Calculated properties

* YPd2Ge (Pnma): r2SCAN meta-GGA formation energy -0.94 eV atom⁻¹
* Ti₂VC₃ (P-3m1), pair: Ti V: PET-OMATPES, in a cluster expansion on structures that the potential relaxed and DFT didn't antisite fraction at 1000 K from an MLIP-based cluster expansion 66.6 %, energy of ordering from the cluster expansion of a machine-learned force field 8 meV/atom
* Rb₂Na₃InO₄ (Pnnm): HSE06+D3 net magnetization 0.00 Bohr magnetons per atom
* C6O3N6 (P212121), (021) surface: r²SCAN+rVV10 (remark: perhaps lowered by a distortion) surface formation energy 0.09 J m⁻²
* MoSi2-type OsAl₂: HSE06+D3 net magnetization 0.00 Bohr magnetons per atom
* La₄SbTe₂ (I-42d): r²SCAN+rVV10 smallest principal plasma frequency ħω_p 1.55 eV, second-largest principal plasma energy ħω_p as a fraction of the largest 1, flat-surface absorptance averaged over the solar spectrum 47 %, visible light transmission (VLT) at 10 nm film thickness 68 %, plasmonic FOM (−Re ε/Im ε) at 633 nm 0.96, spectral reflectance at 633 nm 57 %
* CaNiRuB₂ (Fdd2): r²SCAN, from the optical spectrum intraband plasma energy ħω_p 2.28 eV
* CdGaSbS (Pmn2₁): r2SCAN meta-GGA density ρ 5.16 g/cc, formation energy with respect to competing phases 25 meV/atom, energy of cohesion 2.85 eV atom⁻¹